Computed values

With r²SCAN, we obtain for a Ga atom (bonded to 4 O; to 5 O without the defect; 2.27 Å from the defect) at an O vacancy holding one H (charge +1; as H on metal; the missing O was bonded to 3 Ga; nearest metals Ga at 1.7 Å, Ga at 2.1 Å, Ga at 2.3 Å, Ga at 3.3 Å and Ga at 3.3 Å) in amorphous Ga2O3 (remark: such values missed their lab check; a learned potential made the glass) a quadrupole coupling C_Q of ⁷¹Ga of 31.9 MHz and a field-gradient asymmetry η of 0.40.